γ-germanium nitride was studied in PBE, where its average high-frequency dielectric constant equals 7.079.
The (1 1 0) face of CsCl-type rubidium iodide (18.5 Å film) was studied in r2SCAN+D4, where its EA equals 1.2 eV. As measured, RbI (Fm-3m) has an electron affinity of 1.2 eV.
A mercury atom occupying an aluminum lattice site in MoSi2-type OsAl₂ (under -1.6% of biaxial strain in the (001) plane, 1 in 32) was studied in PBE, where its cell parameter a equals 3.133 Å, its unit-cell edge length c equals 8.517 Å, its doped-site bond distance d_avg, averaged over the 14 nearest neighbours equals 2.857 Å and its change in cell volume per atom equals 0.908 %.
Within r2SCAN, the (1 1 1) face of antifluorite potassium telluride (9.5 Å film) is found to have a surface energy γ of 0.2 J m-2.
Within PBE, the (0 1 0) face of Fe₄Ni intermetallic (space group No. 69) (4.0 Å film) is found to have a total magnetic moment per atom of 2.3 Bohr magnetons per atom.
Within AM05, PtSeTe (space group No. 156) is found to have a DOS near EF (about ±0.4 eV) of 0.337 states/eV per atom.
Within PBEsol, a hafnium atom occupying a zirconium lattice site in zirconium molybdenum sulfide (ZrMoS₄) (space group No. 59) (1 in 4) (remark: doubtful: it includes the strain energy of another functional's geometry) is found to have a substitution energy E_sub of 0.0 eV.
In substituting for Pb (8-fold site) in α-Pb3V2O8 (space group C2) (1 in 6) was studied in PBE (remark: doubtful: it includes the strain energy of another functional's geometry), where its substitution energy E_sub equals 1.3 eV.
An isolated sheet of boron nitride (space group No. 187) (2 layers) was studied in PBE0@PBE (remark: doubtful), where its EA equals 0.7 eV. Measurements on BN (cubic, F-43m) find an electron affinity of -0.3 eV.
A neutral Sb-on-In antisite in InGa2N2Sb (space group Cm) (30-atom cell, from the pure elements) was studied in r2SCAN (remark: doubtful: it includes the strain energy of another functional's geometry), where its defect formation energy equals 0.7 eV.
A neutral selenium vacancy (site 1 of 3) in Hf₃ZrS₅Se₃ (space group No. 8) (24-atom cell, from the pure elements) was studied in PBE+D3(BJ), where its defect formation energy equals 3.7 eV.
A neutral Ti-on-Zr antisite in ZrTiNbN3 (space group Imm2) (30-atom cell) was studied in r2SCAN, where its DOS near EF (about ±0.4 eV) equals 0.401 states/eV per atom.